With rSCAN, we obtain for the Sc<sub>Ta</sub> defect in TiTaSi<sub>4</sub> in F222 (16.7% Sc doping) a density of states within about 0.4 eV of the Fermi level of 0.261 states/eV per atom.